DFT results

[mBEEF] rhombohedral rubidium praseodymium selenide (RbPrSe2) in R-3m, under 1 GPa pressure (remark: doubtful): density of states within about 0.2 eV of the Fermi energy = 0.837 states/eV per atom
[r2SCAN+rVV10] orthorhombic intermetallic CsNaMgPb in Ama2, +1.5% axial strain along [001] at fixed cross-section (remark: doubtful: the average over energy may be far from the value at the Fermi level itself, and can even change the other way): density of states within about 0.2 eV of the Fermi energy = 0.327 states/eV per atom
[vdW-DF-C09] orthorhombic InGa3PBi3 in Pmm2: density of states within about 0.2 eV of the Fermi energy = 0.129 states/eV per atom
[GW (G0W0@PBE)] cubic Ag in Im-3m: density of states within about 0.2 eV of the Fermi energy = 0.277 states/eV per atom, average Fermi velocity = 14.08 10⁵ m/s